According to HSE06, Al₂MgCa₄Si₃O₁₄ (space group P1) has a calculated least direct gap of 6.39 eV. At the r²SCAN level, Co₂NdGe₂ (space group I4/mmm) shows a formation energy of -0.5 eV/atom. At the r²SCAN level, Pb₃Zr₅Si (213̄0) (space group P6₃/mcm) shows a work function of 4.1 eV. At the r²SCAN level, TlPd₅Sb₃ (space group Cmcm) shows a calculated band gap of 0.0 eV. At the r²SCAN level, Pt₂Fe (1 0 1) (space group I4/mmm) shows a work function of 4.6 eV. According to the study of adsorption in HSE06+D4 (starting from r2SCAN's structures), the (100) surface of Ba3Ga4O9 (space group P-1) has an adsorption energy of OH by HSE06+D4 of 1.16 eV. At the r²SCAN level, PbZrY (space group P4/nmm) shows a volume of 27 Å³/atom. According to r2SCAN+rVV10, Sr2P2O7 (space group Pnma) has a density of 3.71 g/cm³, an energy above competing phases of -13 meV/atom and a cohesive energy of 5.88 eV/atom. When Sr2P2O7 (α, Pna21) is measured, the density is 3.65 g/cm³ (X-ray). At the r2SCAN+rVV10 level, GaMg₂PN₄ (space group Pmn2₁) shows a density-of-states mass of the electrons of 0.33 mₑ, a density-of-states mass of the holes of 3.49 mₑ, an electrons' least distance to the next band, among the states near their edge of 1.36 eV, an electron mass in the lightest direction of 0.24 mₑ, an electron mass in the heaviest direction of 0.45 mₑ and a distance from the electrons' edge to the other spin's of 0.00 eV. According to r2SCAN+rVV10, the (01-18) surface of Sb8Te3 (space group R-3m) has a surface energy of 0.5 J/m2. At the NEVPT2 level, Nb₂Mg₃O₈ (space group C2/m) shows an energy of Ni²⁺'s ³T2 band of 1.013 eV, an energy of Ni²⁺'s ³T1(F) band of 1.73 eV and an energy of Ni²⁺'s ³T1(P) band of 3.33 eV. According to r²SCAN, Al₄La₂Ba₆O₁₅ (space group Cc) has a bulk modulus of 94 GPa.